Calculated properties

Q: What does DFT-PBEsol give for neutral V_{Si} (5-fold site) in ordered LaNi2Ge0.5Si1.5 [P-4m2, no. 115] (30-atom cell, from the pure elements)?
A: The energy of formation is 3.13 eV.

Task: estimate the DFT-HSE06 result for a (110)-oriented surface of ScAuAg intermetallic [P4/mmm, no. 123] (5.0 Å film).
Answer: calculated bandgap 0.00 eV

Q: What does HSE06+D3(BJ) give for Be_{B} (site 3 of 5) in Ga3B5N7As [R3m, no. 160] (20% Be)?
A: The electronic DOS in a window of about ±0.4 eV centered on the Fermi energy is 0.106 states/eV per atom.

Task: estimate the optB88-vdW result for Sb_{Ta} in TaWN2 (tantalum tungsten nitride) [Cmc21, no. 36] (1 in 8).
Answer: electronic DOS in a window of about ±0.4 eV centered on the Fermi energy 0.364 states/eV per atom

Task: estimate the TM result for ordered Cd0.8Zn0.2S0.8Te0.2 [Imm2, no. 44].
Answer: electron band mass 0.11 mₑ

Q: What does DFT-r2SCAN give for Sr4PbSe5 [I4/m]?
A: The volume is 30.6 Å³/atom.

Task: estimate the DFT-r2SCAN result for Au_{Fe} in full-Heusler FeCo2Ga (1 in 8) (remark: doubtful).
Answer: net spin magnetisation per cell 39.23 μ_B

Q: What does TM give for Hf substituting for Zr in ZrAu2Al [Fm-3m] (1 in 8)?
A: The electronic DOS in a window of about ±0.4 eV centered on the Fermi energy is 0.350 states/eV per atom.

Task: estimate the r²SCAN+SOC result for Cu substituting for Au in AuAg2 [Immm] (1 in 9).
Answer: electronic DOS in a window of about ±0.4 eV centered on the Fermi energy 0.269 states/eV per atom

Q: What does HSEsol give for a (010)-oriented film of CaNiAl intermetallic (about 8 Å thick (on the ordered crystal's own axes), with Co for the outermost Ni)?
A: The electronic DOS in a window of about ±0.2 eV centered on the Fermi energy is 0.566 states/eV per atom, the spin polarization P close to the Fermi level is -11.17 % and the maximum site-projected spin moment is 1.845 μ_B.

Q: What does MS0 give for P_{Sb} (site 1 of 3) in ordered In0.875Al0.125As0.625Sb0.375 [Pm, no. 6] (1 in 6) (remark: doubtful: it includes the strain energy of another functional's geometry)?
A: The energy of substitution is -0.19 eV.

Q: What does TM give for Nb2Cr3Co intermetallic [R-3m, no. 166]?
A: The electronic DOS in a window of about ±0.4 eV centered on the Fermi energy is 1.338 states/eV per atom.

Q: What does HSE03+SOC give for Heusler MgPd2Sb (110) (6.8 Å film)?
A: The calculated bandgap is 0.00 eV.

Q: What does DFT-PBEsol give for BaSrIrBiO6 [P1, no. 1]?
A: The total magnetic moment per atom is 0.16 Bohr magnetons per atom.

Q: What does DFT-r2SCAN give for Fe_{Ga} in ordered Sc0.25Ga0.5Al0.25N [Cmmm, no. 65] (1 in 8)?
A: The energy of substitution is 0.64 eV.

Q: What does DFT-HSE06 give for a neutral As vacancy (site 1 of 4) in Ga5Al2As7 [I-4m2] (28-atom cell, from the pure elements) (remark: doubtful: it includes the strain energy of another functional's geometry)?
A: The energy of formation is 3.35 eV.

Q: What does DFT (LDA) give for a 2D sheet of Ge6SnSe8?
A: The ionization energy is 5.61 eV.

Q: What does DFT-r2SCAN give for Al_{In} (site 4 of 4) in CdIn4P4S [R3m, no. 160] (1 in 16)?
A: The energy of substitution is -0.63 eV.

Q: What does DFT-PBEsol give for CoAu2Sn4 [P-1]?
A: The volume is 21.1 Å³/atom.

Task: estimate the DFT-r2SCAN result for Ta9MoNb2C6 [P3m1] (middle pair).
Answer: a-axis length 6.221 Å, lattice parameter c 14.76 Å and shortest Mo–Mo distance 4.366 Å

Q: What does DFT-PBEsol give for Ca_{Na} in NaSc2BiO6 (sodium scandium bismuth oxide) [R3, no. 146] (1 in 4) (remark: doubtful)?
A: The net spin magnetisation per cell is 0.471 μ_B and the maximum site-projected spin moment is 0.026 μ_B.

Q: What does DFT-PBEsol give for RhNi5Cu6 [P2/m]?
A: The electronic DOS in a window of about ±0.4 eV centered on the Fermi energy is 1.478 states/eV per atom, the spin polarization P close to the Fermi level is -13.40 %, the G_VRH is 69.03 GPa, the isotropic Young's modulus in the Voigt–Reuss–Hill (VRH) scheme is 185.9 GPa, the maximum site-projected spin moment is 0.252 μ_B and the Hill-averaged Poisson ratio is 0.347.

Q: What does DFT-r2SCAN give for Fe substituting for Pt in Ba4PtO6 [R-3c] (1 in 4)?
A: The energy of substitution is -1.10 eV.

Q: What does HSE06+D3(BJ) give for Ti3Se2S3Te [P1] (remark: doubtful: it includes the strain energy of another functional's geometry)?
A: The mixing energy relative to Ti3S5Te and Ti3Se5Te in the P31m structure is 0.326 meV atom⁻¹.